First-principles data

* monoclinic H6O6P3Yb in C2/m, #12: r2SCAN+rVV10 average net Bader charge per Yb atom 2.30 e, average net Bader charge per H atom -0.56 e, average net Bader charge per P atom 3.44 e, average net Bader charge per O atom -1.54 e
* orthorhombic Al3LaNi in Pnma, #62: r2SCAN interband imaginary permittivity ε″ at 0.5 eV 66, interband imaginary permittivity ε″ at 0.75 eV 38, interband imaginary permittivity ε″ at 1 eV 30, interband imaginary permittivity ε″ at 1.25 eV 24, interband imaginary permittivity ε″ at 1.5 eV 27, interband imaginary permittivity ε″ at 2 eV 22